DFT results

Calculations on the reaction O-H* + RuO4 → O-RuO3(OH)* at a full inhibitor layer of octylphosphonic acid (bound by OctPO3H2 + OH* → PC8H18O3* + H2O; 4.1 per nm²), less one molecule per cell, on a-SiO2 slab with 4.1 surface OH per nm² (lateral cell area 1.45 nm², under 10 Pa of gas) with transition-state theory on HSE06-D3(BJ)//r2SCAN+rVV10 (remark: not checked against measurements; an unconfirmed saddle; one patch of a glass that a learned potential made; the product can fall back, so it assumes a further step that takes 1 s; the reference layer relaxed to a lower form; the slab has a lower form; with estimated vibrations) yield a common logarithm of the net per-site reaction rate in s⁻¹ at 150 °C, competition from other reactions ignored of -22.7, a common logarithm of the net per-site reaction rate in s⁻¹ at 250 °C, competition from other reactions ignored of -20.7 and a common logarithm of the net per-site reaction rate in s⁻¹ at 350 °C, competition from other reactions ignored of -19.3.

Calculations on the reaction RuCpEt(CO)2 → Ru(C5H5)Et(CO)* + CO* (RuCpEt(CO)2 = dicarbonyl(cyclopentadienyl)(ethyl)ruthenium) at a full inhibitor layer of acetylacetone (enol) (bound by Hacac → C5H7O2* + ½ H2; 2.5 per nm²), less one molecule per cell, on clean (0001) surface of ruthenium (lateral cell area 1.57 nm², under 10 Pa of gas) with transition-state theory on rev-vdW-DF2//r2SCAN+rVV10 (remark: not checked against measurements; from a constrained structure, not a true saddle; the product can fall back, so it assumes a further step that takes 1 s; the top may be a constrained point on the way into the layer; with estimated vibrations) yield a common logarithm of the net per-site reaction rate in s⁻¹ at 150 °C, competition from other reactions ignored of -2.3, a common logarithm of the net per-site reaction rate in s⁻¹ at 250 °C, competition from other reactions ignored of -3.3 and a common logarithm of the net per-site reaction rate in s⁻¹ at 350 °C, competition from other reactions ignored of -5.0.

Calculations on the reaction N-H* + Ru(tmm)(CO)3 → N-Ru(CO)3(tmm·H)* (Ru(tmm)(CO)3 = tricarbonyl(trimethylenemethane)ruthenium) at a full inhibitor layer of methanesulfonic acid (bound by MeSO3H + NH2* → CH3SO3* + NH3; 3.4 per nm²) on amorphous Si3N4, surface groups: 4.3 NH2/nm² + 4.3 NH/nm² (lateral cell area 1.16 nm², under 10 Pa of gas) with transition-state theory on optB88-vdW//r2SCAN+rVV10 (remark: not checked against measurements; a higher saddle may lie on the way; from a constrained structure, not a true saddle; its edge-sharing tetrahedra may be unusually reactive; one patch of a glass that a learned potential made; the product can fall back, so it assumes a further step that takes 1 s; the slab has a lower form; the true top may be higher; with estimated vibrations) yield a common logarithm of the net per-site reaction rate in s⁻¹ at 150 °C, competition from other reactions ignored of -26.6, a common logarithm of the net per-site reaction rate in s⁻¹ at 250 °C, competition from other reactions ignored of -21.6 and a common logarithm of the net per-site reaction rate in s⁻¹ at 350 °C, competition from other reactions ignored of -19.4.